a near-interface H interstitial at Al2O3 on Al0.25Ga0.75N(0001) (2.1 Å from interface 2 into the amorphous Al2O3 layer, N-polar Al0.25Ga0.75N(000-1) in contact with a-Al2O3, +1 charge state bonded to 1 O, -1 charge state bonded to 2 Al) was studied in hybrid DFT (HSE06) (remark: one site in one model; this method missed its lab check), where its isotropic H-1 hyperfine coupling of the atom with the most spin (charge state 0) equals 1266.9 MHz.